Formula & Symmetry & System & Theory & Remark & Result \\
\hline
TaP (tantalum monophosphide) & I4₁md, tetragonal & isolated 2.85 nm thick (001) slab, Ta-terminated upper face, dissimilar lower face, 20 atomic layers, 300 K, current flow along the in-plane <100> axis of lower conductance & DFT-r2SCAN & not checked against measurements; magnetic here, unlike the bulk, perhaps spuriously; functionals differ widely on its moments & conductance per unit width in the ballistic limit 7.69 G₀/nm; ballistic conductance normalised to cross-sectional area 0.209 ×10¹⁵ S/m²; specific ballistic conductance (G/A) divided by its bulk value 4.10; σ/σ_bulk (same constant τ) 2.85; ratio of majority-spin to total ballistic conductance 50 % \\
Al2Sc & Fd-3m & free-standing 0.69 nm thick (100) film, 7 atomic layers, both faces Al-terminated, 300 K, current along the less conductive in-plane <110> axis & RPBE on rescaled r²SCAN geometries & not checked against measurements; the relaxation wasn't fully converged; functionals differ widely on its moments & conductance per unit width in the ballistic limit 3.17 G₀/nm; ballistic conductance normalised to cross-sectional area 0.351 ×10¹⁵ S/m²; specific ballistic conductance (G/A) divided by its bulk value 0.658; σ/σ_bulk (same constant τ) 0.490; ratio of majority-spin to total ballistic conductance 55 % \\
Re & P63/mmc & free-standing 1.19 nm thick (10-10) film, 10 atomic layers, both faces Re-terminated and cut 0.80 Å above the next layer, 300 K, current along [0001] & DFT-r2SCAN & not checked against measurements & conductance per unit width in the ballistic limit 16.3 G₀/nm; ballistic conductance normalised to cross-sectional area 1.06 ×10¹⁵ S/m²; specific ballistic conductance (G/A) divided by its bulk value 0.698; σ/σ_bulk (same constant τ) 0.458 \\
Pd₂Si (dipalladium silicide) & P6̄2m, hexagonal & isolated 0.9 nm thick (0001) slab, [112̄0] transport at 300 K, slab of 5 atomic layers, each face cut at a mixed Pd–Si layer 1.75 Å above the next such layer & PBEsol on rescaled r²SCAN geometries & not checked against measurements & Sharvin conductance per width GSh/W at a Fermi-level offset of -0.2 eV 4.08 G₀/nm \\
WSi₂ (tungsten silicide) & I4/mmm, tetragonal & isolated 1.14 nm thick (110) slab, 5-atomic-layer slab, ordered F adsorption on the top side at a coverage of 5.6 × 10¹⁴ atoms/cm², conduction along [11̄1̄] at 300 K & DFT-r2SCAN & not checked against measurements; magnetic here, unlike the bulk, perhaps spuriously; functionals differ widely on its moments & Sharvin conductance per width GSh/W at a Fermi-level offset of -0.2 eV 5.38 G₀/nm; Sharvin conductance per width GSh/W at a Fermi-level offset of -0.1 eV 6.82 G₀/nm; Sharvin conductance per width GSh/W at a Fermi-level offset of +0.1 eV 5.47 G₀/nm; Sharvin conductance per width GSh/W at a Fermi-level offset of +0.2 eV 4.91 G₀/nm \\
TaN & Fm-3m & free-standing 1.1 nm thick (100) film, 5 atomic layers, 300 K, current along [011] & DFT-r2SCAN & not checked against measurements & conductance per unit width in the ballistic limit 17.1 G₀/nm; ballistic conductance normalised to cross-sectional area 1.21 ×10¹⁵ S/m²; specific ballistic conductance (G/A) divided by its bulk value 0.732; σ/σ_bulk (same constant τ) 0.534 \\
Pt2Si & I4/mmm & free-standing 0.81 nm thick (112) film, 4 atomic layers, 300 K, current along [1-10] & PBEsol + non-self-consistent spin-orbit coupling on rescaled r²SCAN geometries & not checked against measurements & Sharvin conductance per width GSh/W at a Fermi-level offset of -0.2 eV 4.97 G₀/nm; Sharvin conductance per width GSh/W at a Fermi-level offset of -0.1 eV 5.48 G₀/nm; Sharvin conductance per width GSh/W at a Fermi-level offset of +0.1 eV 4.87 G₀/nm; Sharvin conductance per width GSh/W at a Fermi-level offset of +0.2 eV 5.27 G₀/nm \\
TaAs (tantalum monoarsenide) & I4₁md, tetragonal & isolated 0.59 nm thick (001) slab, 4 atomic planes, different top and bottom terminations (top: Ta), ordered array of 8.4 N adatoms per nm² on the upper surface, at 300 K, current flow in the better-conducting in-plane ⟨100⟩ direction & PBEsol + non-self-consistent spin-orbit coupling on rescaled r²SCAN geometries & not checked against measurements & conductance per unit width in the ballistic limit 6.37 G₀/nm; ballistic conductance normalised to cross-sectional area 0.847 ×10¹⁵ S/m²; specific ballistic conductance (G/A) divided by its bulk value 25.7; σ/σ_bulk (same constant τ) 23.1 \\
TaSi₂ (tantalum disilicide) & P6₂22, hexagonal & isolated 0.78 nm thick (101̄0) slab, 11 atomic planes, both surfaces truncated at the Si plane 0.66 Å above the next Si plane, current in the [0001] direction at 300 K & PBEsol on rescaled r²SCAN geometries & not checked against measurements & Sharvin conductance per width GSh/W at a Fermi-level offset of -0.2 eV 5.14 G₀/nm; Sharvin conductance per width GSh/W at a Fermi-level offset of -0.1 eV 3.82 G₀/nm; Sharvin conductance per width GSh/W at a Fermi-level offset of +0.1 eV 3.78 G₀/nm; Sharvin conductance per width GSh/W at a Fermi-level offset of +0.2 eV 3.21 G₀/nm \\
HfN & Fm-3m & free-standing 2.99 nm thick (111) film, 23 atomic layers, both faces Hf-terminated, 300 K, current along [1-21] & PBEsol on rescaled r²SCAN geometries & not checked against measurements; a slightly lower magnetic state may exist & Sharvin conductance per width GSh/W at a Fermi-level offset of -0.2 eV 26.0 G₀/nm; Sharvin conductance per width GSh/W at a Fermi-level offset of -0.1 eV 26.8 G₀/nm; Sharvin conductance per width GSh/W at a Fermi-level offset of +0.1 eV 27.3 G₀/nm; Sharvin conductance per width GSh/W at a Fermi-level offset of +0.2 eV 28.1 G₀/nm \\
Cu₂Al₃ & P3̄m1, trigonal & isolated 1 nm thick (0001) slab, [11̄00] transport at 300 K, 10 atomic layers, two Al-terminated surfaces with an as-cut outer Al–Cu interlayer distance of 0.95 Å & PBEsol on rescaled r²SCAN geometries & not checked against measurements & conductance per unit width in the ballistic limit 10.4 G₀/nm; ballistic conductance normalised to cross-sectional area 0.811 ×10¹⁵ S/m²; specific ballistic conductance (G/A) divided by its bulk value 1.37; σ/σ_bulk (same constant τ) 1.18 \\
Ni (nickel) & Fm3̄m, cubic & isolated 0.49 nm thick (110) slab, number of atomic layers: 4, T: 300 K, transport axis: [11̄0] & DFT-PBEsol & not checked against measurements & Sharvin conductance per width GSh/W at a Fermi-level offset of -0.2 eV 10.2 G₀/nm; Sharvin conductance per width GSh/W at a Fermi-level offset of -0.1 eV 10.6 G₀/nm; Sharvin conductance per width GSh/W at a Fermi-level offset of +0.1 eV 10.8 G₀/nm; Sharvin conductance per width GSh/W at a Fermi-level offset of +0.2 eV 11.6 G₀/nm \\
ScAl & Pm3̄m, cubic & isolated 4.06 nm thick (110) slab, number of atomic layers: 17, T: 300 K, transport axis: [11̄0] & PBEsol on rescaled r²SCAN geometries & not checked against measurements & conductance per unit width in the ballistic limit 18.5 G₀/nm; ballistic conductance normalised to cross-sectional area 0.356 ×10¹⁵ S/m²; specific ballistic conductance (G/A) divided by its bulk value 0.933; σ/σ_bulk (same constant τ) 0.788 \\
Ru2Al3 & I4/mmm & free-standing 0.71 nm thick (001) film, 5 atomic layers, both faces Al-terminated and cut 1.26 Å above the next Ru layer, 300 K, current along [010] & PBEsol on rescaled r²SCAN geometries & not checked against measurements & conductance per unit width in the ballistic limit 4.55 G₀/nm; ballistic conductance normalised to cross-sectional area 0.494 ×10¹⁵ S/m²; specific ballistic conductance (G/A) divided by its bulk value 1.00; σ/σ_bulk (same constant τ) 1.18 \\
Co & Fm-3m & free-standing 4 nm thick (111) film, 20 atomic layers, 300 K, current along [1-21] & RPBE on rescaled PBEsol geometries & not checked against measurements; a lower magnetic state may have been missed & conductance per unit width in the ballistic limit 63.8 G₀/nm; ballistic conductance normalised to cross-sectional area 1.21 ×10¹⁵ S/m²; specific ballistic conductance (G/A) divided by its bulk value 0.756; σ/σ_bulk (same constant τ) 0.792; ratio of majority-spin to total ballistic conductance 39 % \\
MoP (molybdenum monophosphide) & P6̄m2, hexagonal & isolated 3.02 nm thick (0001) slab, 19 atomic layers, Mo-terminated on both sides, ordered N adlayer of 5.5 atoms/nm² on the top surface, T = 300 K, transport along [11̄00] & DFT-r2SCAN & not checked against measurements & conductance per unit width in the ballistic limit 19.8 G₀/nm; ballistic conductance normalised to cross-sectional area 0.509 ×10¹⁵ S/m²; specific ballistic conductance (G/A) divided by its bulk value 0.858; σ/σ_bulk (same constant τ) 0.570; ballistic conductance ratio G/G_clean (same crystallographic direction) 0.878 \\
Rh (elemental rhodium) & Fm3̄m, cubic & isolated 1.21 nm thick (110) slab, 9-atomic-layer slab, ordered N adsorption on the top side at a coverage of 9.8 × 10¹⁴ atoms/cm², conduction along [001] at 300 K & DFT-r2SCAN & not checked against measurements; magnetic here, unlike the bulk, perhaps spuriously; functionals differ widely on its moments & conductance per unit width in the ballistic limit 16.6 G₀/nm; ballistic conductance normalised to cross-sectional area 1.06 ×10¹⁵ S/m²; specific ballistic conductance (G/A) divided by its bulk value 0.446; σ/σ_bulk (same constant τ) 0.197; ratio of majority-spin to total ballistic conductance 52 %; ballistic conductance ratio G/G_clean (same crystallographic direction) 0.729 \\
Al₃Ir & P6₃/mmc, hexagonal & isolated 3.1 nm thick (0001) slab, 24 atomic layers thick, Al outermost and Al/Ir second on each side, 1.32 Å apart before relaxation, current in the [11̄00] direction at 300 K & PBEsol on rescaled r²SCAN geometries & not checked against measurements & conductance per unit width in the ballistic limit 12.5 G₀/nm; ballistic conductance normalised to cross-sectional area 0.312 ×10¹⁵ S/m²; specific ballistic conductance (G/A) divided by its bulk value 1.18; σ/σ_bulk (same constant τ) 1.23; ratio of majority-spin to total ballistic conductance 58 % \\
AuAl₂ (gold dialuminide) & Fm3̄m, cubic & isolated 0.35 nm thick (111) slab, [101̄] transport at 300 K, 3 atomic layers, two Al-terminated surfaces with an as-cut outer Al–Au interlayer distance of 0.87 Å & DFT-r2SCAN & not checked against measurements & conductance per unit width in the ballistic limit 4.61 G₀/nm; ballistic conductance normalised to cross-sectional area 1.03 ×10¹⁵ S/m²; specific ballistic conductance (G/A) divided by its bulk value 1.45; σ/σ_bulk (same constant τ) 1.35 \\
Pd₂Al₃ & P3̄m1, trigonal & isolated 0.84 nm thick (112̄0) slab, number of atomic layers: 4, T: 300 K, transport axis: [11̄00] & RPBE on rescaled r²SCAN geometries & not checked against measurements & Sharvin conductance per width GSh/W at a Fermi-level offset of -0.2 eV 6.84 G₀/nm; Sharvin conductance per width GSh/W at a Fermi-level offset of -0.1 eV 6.64 G₀/nm; Sharvin conductance per width GSh/W at a Fermi-level offset of +0.1 eV 6.75 G₀/nm; Sharvin conductance per width GSh/W at a Fermi-level offset of +0.2 eV 6.73 G₀/nm \\
Mo (molybdenum) & Im3̄m, cubic & isolated 2.9 nm thick (110) slab, 13-atomic-layer slab, ordered F adsorption on the top side at a coverage of 7.1 × 10¹⁴ atoms/cm², conduction along [11̄1̄] at 300 K & DFT-r2SCAN & not checked against measurements & Sharvin conductance per width GSh/W at a Fermi-level offset of -0.2 eV 37.9 G₀/nm; Sharvin conductance per width GSh/W at a Fermi-level offset of -0.1 eV 38.8 G₀/nm; Sharvin conductance per width GSh/W at a Fermi-level offset of +0.1 eV 39.3 G₀/nm; Sharvin conductance per width GSh/W at a Fermi-level offset of +0.2 eV 41.5 G₀/nm \\
Ni2Al3 & P-3m1 & free-standing 0.4 nm thick (11-20) film, 2 atomic layers, 300 K, current along [1-100] & DFT-r2SCAN & not checked against measurements & Sharvin conductance per width GSh/W at a Fermi-level offset of -0.2 eV 6.52 G₀/nm; Sharvin conductance per width GSh/W at a Fermi-level offset of -0.1 eV 6.54 G₀/nm; Sharvin conductance per width GSh/W at a Fermi-level offset of +0.1 eV 5.13 G₀/nm; Sharvin conductance per width GSh/W at a Fermi-level offset of +0.2 eV 4.69 G₀/nm \\
Al₃Hf & I4/mmm, tetragonal & isolated 1.99 nm thick (001) slab, D0₂₂ structure, 9 atomic layers, Al-terminated on both faces, 300 K, current along [010] & DFT-r2SCAN & not checked against measurements & Sharvin conductance per width GSh/W at a Fermi-level offset of -0.2 eV 9.99 G₀/nm; Sharvin conductance per width GSh/W at a Fermi-level offset of -0.1 eV 9.88 G₀/nm; Sharvin conductance per width GSh/W at a Fermi-level offset of +0.1 eV 10.5 G₀/nm; Sharvin conductance per width GSh/W at a Fermi-level offset of +0.2 eV 10.8 G₀/nm \\
ZrSi₂ (zirconium disilicide) & Cmcm, orthorhombic & isolated 0.55 nm thick (001) slab, number of atomic layers: 3, T: 300 K, transport axis: [100] & RPBE on rescaled r²SCAN geometries & not checked against measurements & Sharvin conductance per width GSh/W at a Fermi-level offset of -0.2 eV 4.69 G₀/nm; Sharvin conductance per width GSh/W at a Fermi-level offset of -0.1 eV 4.92 G₀/nm; Sharvin conductance per width GSh/W at a Fermi-level offset of +0.1 eV 5.38 G₀/nm; Sharvin conductance per width GSh/W at a Fermi-level offset of +0.2 eV 4.94 G₀/nm \\